{"formula": "Ca6Pt2N", "sg": "P21/c", "xc": "r²SCAN", "mean atoms-in-molecules (AIM) basin volume for Ca [Å^3]": 17.0, "mean atoms-in-molecules (AIM) basin volume for Pt [Å^3]": 54.8, "mean atoms-in-molecules (AIM) basin volume for N [Å^3]": 19.9}
{"formula": "LaPS", "sg": "Pnma", "xc": "r²SCAN", "mean atoms-in-molecules (AIM) basin volume for La [Å^3]": 20.0, "mean atoms-in-molecules (AIM) basin volume for P [Å^3]": 23.0, "mean atoms-in-molecules (AIM) basin volume for S [Å^3]": 25.9}
{"formula": "TlMnP3O9", "sg": "Pnma", "xc": "r²SCAN+U", "mean atoms-in-molecules (AIM) basin volume for Tl [Å^3]": 30.5, "mean atoms-in-molecules (AIM) basin volume for Mn [Å^3]": 10.0, "mean atoms-in-molecules (AIM) basin volume for P [Å^3]": 3.0, "mean atoms-in-molecules (AIM) basin volume for O [Å^3]": 16.5}
{"formula": "NaYZrS4", "sg": "P2/m", "xc": "r²SCAN", "mean atoms-in-molecules (AIM) basin volume for Na [Å^3]": 9.8, "mean atoms-in-molecules (AIM) basin volume for Y [Å^3]": 13.9, "mean atoms-in-molecules (AIM) basin volume for Zr [Å^3]": 12.6, "mean atoms-in-molecules (AIM) basin volume for S [Å^3]": 32.9}